PBEsol predicts that CoIn2Ni2 in I4mm has a density of states within about 0.2 eV of the Fermi level of 0.857 states/eV per atom, a spin polarisation near the Fermi level of -41.15 % and a largest spin moment on one atom of 1.314 μB. r2SCAN+rVV10 gives Co2Mo2Si3Ge in P4mm a density of states within about 0.2 eV of the Fermi level of 0.737 states/eV per atom. PBEsol+SOC predicts that CeRu2As2 in I4/mmm has a density of states within about 0.2 eV of the Fermi level of 1.336 states/eV per atom, a largest spin moment on one atom of 0.407 μB and a largest orbital moment on one atom, in size of 0.377 μB. OFR2 gives Rh2Cu3Pt3 in C222 (at the lattice parameters of Rh2Ir3Pt3) a density of states within about 0.2 eV of the Fermi level of 1.328 states/eV per atom.